Computed values

LaRu4P12 (Im-3) by SCAN → density of states within about 0.4 eV of the Fermi energy 0.215 states/eV per atom
Ga3NPAs (P3m1) by LDA → density of states within about 0.4 eV of the Fermi energy 0.078 states/eV per atom
PdCu3 (P4/mmm), neutral Pd-on-Cu antisite (site 2 of 2), under -2% of biaxial strain in the (001) plane, 32-atom cell by PBEsol → density of states within about 0.4 eV of the Fermi energy 0.374 states/eV per atom
TiPt3 (Cmmm), biaxially strained by -0.5% in the (110) plane by PBE → density of states within about 0.4 eV of the Fermi energy 0.533 states/eV per atom
HfNbZrTiO8 (I-4) by PBE (remark: doubtful) → density of states within about 0.4 eV of the Fermi energy 0.347 states/eV per atom, spin polarisation in the vicinity of the Fermi level 29.43 %, highest spin magnetic moment among all atomic sites 0.397 Bohr magnetons
Co3NiSi8 (Pm-3m), neutral silicon monovacancy (V_Si), 24-atom simulation cell by PBEsol → density of states within about 0.4 eV of the Fermi energy 0.385 states/eV per atom
Ag2NiSn (P4/nmm), Cd substituting for Ag (13-fold site), 12.5% Cd by LDA → density of states within about 0.4 eV of the Fermi energy 0.462 states/eV per atom
Si4C3Ge (Pm), boron-for-carbon substitution (B_C) (site 3 of 3), with 16.7% boron by GFN1-xTB (tight binding) → density of states within about 0.4 eV of the Fermi energy 0.134 states/eV per atom
In2GaP2Bi (P3m1), tin-for-bismuth substitution (Sn_Bi), sublattice concentration 1/4 by r²SCAN → density of states within about 0.4 eV of the Fermi energy 0.092 states/eV per atom
HfTiN2 (P4/mmm), V substituting for Hf, 1 in 8 by vdW-DF-cx → density of states within about 0.4 eV of the Fermi energy 0.387 states/eV per atom
FeNiTlTeS (C2221) by PBEsol (remark: not the ground state) → density of states within about 0.4 eV of the Fermi energy 0.748 states/eV per atom, spin polarisation in the vicinity of the Fermi level 3.37 %, highest spin magnetic moment among all atomic sites 1.728 Bohr magnetons, mixing energy relative to FeNiTlS2 and FeNiTlTe2 in the I-4m2 structure 13.89 meV per atom
CuGaSSe (P3m1) by r²SCAN → density of states within about 0.4 eV of the Fermi energy 0.211 states/eV per atom
CaHfNi10 (P6/mmm) by PBE → density of states within about 0.4 eV of the Fermi energy 1.090 states/eV per atom, spin polarisation in the vicinity of the Fermi level -27.32 %, highest spin magnetic moment among all atomic sites 0.344 Bohr magnetons
Cd2SnSSe2 (P3m1), gallium-for-cadmium substitution (Ga_Cd) (next to 6 Se), with 12.5% gallium by SCAN → density of states within about 0.4 eV of the Fermi energy 0.137 states/eV per atom
TiVO4 (Pnc2) by SCAN → density of states within about 0.4 eV of the Fermi energy 0.210 states/eV per atom, spin polarisation in the vicinity of the Fermi level 99.48 %, highest spin magnetic moment among all atomic sites 1.014 Bohr magnetons
Ti3CN2 (I4/mmm) by PBEsol → density of states within about 0.4 eV of the Fermi energy 0.332 states/eV per atom
CaN2 (calcium diazenide) (I4/mmm), neutral calcium monovacancy (V_Ca), 24-atom simulation cell by PBE → density of states within about 0.4 eV of the Fermi energy 0.468 states/eV per atom
Nb2CP (P63/mmc), neutral Nb vacancy, 32-atom cell by optB88-vdW → density of states within about 0.4 eV of the Fermi energy 0.282 states/eV per atom
B2 MgTl (Pm-3m), neutral Mg vacancy, 32-atom cell by PBEsol → density of states within about 0.4 eV of the Fermi energy 0.396 states/eV per atom
AgPAsI (Pmm2) by PBEsol → density of states within about 0.4 eV of the Fermi energy 0.357 states/eV per atom
V2CoNiSi2 (R3m), neutral V-on-Si antisite (next to 1 Co and 3 Ni), 24-atom cell by PBEsol → density of states within about 0.4 eV of the Fermi energy 0.567 states/eV per atom, spin polarisation in the vicinity of the Fermi level 0.98 %, total spin magnetic moment of the cell 0.482 Bohr magnetons, highest spin magnetic moment among all atomic sites 0.133 Bohr magnetons
NiAs-type nickel antimonide, (11-20) face, 5.9 Å thick film by r2SCAN+rVV10 → density of states within about 0.4 eV of the Fermi energy 0.624 states/eV per atom
Ta2V3Mn (R-3m), neutral manganese-on-tantalum antisite (Mn_Ta), 24-atom simulation cell by PBEsol → density of states within about 0.4 eV of the Fermi energy 0.739 states/eV per atom, spin polarisation in the vicinity of the Fermi level 16.81 %, total spin magnetic moment of the cell 1.992 Bohr magnetons, highest spin magnetic moment among all atomic sites 2.484 Bohr magnetons
GeSi9C4 (Cm), neutral silicon monovacancy (V_Si) (site 5 of 9), 42-atom simulation cell by GFN1-xTB (tight binding) → density of states within about 0.4 eV of the Fermi energy 0.178 states/eV per atom
La3ScGe3 (P-6m2), magnesium-for-scandium substitution (Mg_Sc), sublattice concentration 1/4 by RPBE → density of states within about 0.4 eV of the Fermi energy 0.585 states/eV per atom
Si2CGe (Pmm2) by PBE → density of states within about 0.4 eV of the Fermi energy 0.119 states/eV per atom
HfTiSiGe (Pm) by PBE → density of states within about 0.4 eV of the Fermi energy 0.353 states/eV per atom
NbO (niobium monoxide) (Pm-3m), antimony-for-niobium substitution (Sb_Nb), with 16.7% antimony by PBEsol → density of states within about 0.4 eV of the Fermi energy 0.382 states/eV per atom
Nb2AlN3 (C2/m) by PBE → density of states within about 0.4 eV of the Fermi energy 0.323 states/eV per atom
Pt2Cu2TeS3 (I4/mmm) by r²SCAN → density of states within about 0.4 eV of the Fermi energy 0.503 states/eV per atom
NiB (Cmcm), neutral H interstitial, 24-atom cell by r²SCAN → density of states within about 0.4 eV of the Fermi energy 0.310 states/eV per atom
HfTa2C3 (P-3m1), neutral C vacancy (next to 6 Ta), 24-atom cell by PBEsol → density of states within about 0.4 eV of the Fermi energy 0.288 states/eV per atom